Computed values

* CH3 adsorbed on Ru(0001) precovered with 5.9 C2H5 per nm², 1.02 nm² cell: rev-vdW-DF2 net charge of the adsorbed species by Bader analysis -0.29 e, work function shift upon adsorption 0.14 eV, highest harmonic vibrational frequency of the adsorbate 3011 cm^-1
* CH3 coadsorbed with a pre-existing acetylacetonate adlayer (2.4 acac per nm²) on an Al/Ni-terminated NiAl(110) slab, 1.64 nm² cell, acac: acetylacetonate: rev-vdW-DF2 net charge of the adsorbed species by Bader analysis -0.49 e, work function shift upon adsorption -0.05 eV, highest harmonic vibrational frequency of the adsorbate 3001 cm^-1
* H2 adsorbed on Ir(211) precovered with hexafluoroacetylacetonate at 2.2 per nm², 1.82 nm² cell, hfac: hexafluoroacetylacetonate: rev-vdW-DF2 (remark: it may split as it lands) net charge of the adsorbed species by Bader analysis -0.01 e, work function shift upon adsorption -0.15 eV, highest harmonic vibrational frequency of the adsorbate 4146 cm^-1